DFT results

Compound	Symmetry	Case	Theory	Remark	Result
CsInBr3	Fm-3m, #225	-	DFT (r2SCAN)	-	mean atomic volume 38.3 Å^3/atom
BiCo2F9	P321, #150	Cl_F defect (next to 1 Co), 1 in 27	DFT (r2SCAN)	not the ground state	net magnetic moment of the simulation cell (spin only) 24 μ_B; largest single-site spin moment (m_max) 3.189 μ_B
La4Ti2Zn2Bi3AsO4	Fmm2, #42	-	hybrid DFT (HSE06)	doubtful: it includes the strain energy of another functional's geometry	enthalpy of mixing ΔH_mix from the P-4m2 end members La2TiZnAs2O2 and La2TiZnBi2O2 8.247 meV/atom
Mo3Ru5	P-6m2	-	hybrid DFT (HSE06)	-	N(E) within ~0.4 eV of EF 0.730 states/eV per atom
PtPdNi2Ge4	Pm	Ga substituting for Pt, 1 in 4	SCAN+rVV10	-	N(E) within ~0.4 eV of EF 0.346 states/eV per atom
TaMnRuGa	F-43m, #216	(1 1 0) facet, 6.4 Å film	PBEsol+DMFT	-	max. long-lived d moment (PM state) 3.003 μ_B; maximum equal-time d-shell moment 3.283 μ_B
Ti6RuAlC4	P-6m2	neutral C vacancy (site 2 of 2), 48-atom cell, from the pure elements	hybrid DFT (HSE06)	doubtful: it includes the strain energy of another functional's geometry	formation energy E_f 1.91 eV
LiH2N	-	V_H^0 defect in a sheet, 48-atom cell	DFT (LDA)	doubtful: the result may have an error that comes from the set-up or the analysis	largest single-site spin moment (m_max) 0.288 μ_B
tricopper silicide	P6_3/mmc, #194	(0001) facet, 8.1 Å film	HSEsol	-	N(E) within ~0.2 eV of EF 0.196 states/eV per atom
Na4AgCuP2	C2/m	Mg substituting for Cu, 1 in 4	vdW-DF-cx	-	computed largest Eg near the Fermi energy 0.647 eV; computed HOMO-LUMO energy gap ΔEHL 0.000 eV
Mo2SSeTe2	-	Bi_Se defect in a sheet, 1 in 6	hybrid DFT (HSE06)	doubtful	ionization potential (IP) 5.56 eV
K2CuNbS4	Fddd, #70	(1 0 0) facet, 6.9 Å film	DFT-PBEsol	-	E_vac − EF 3.86 eV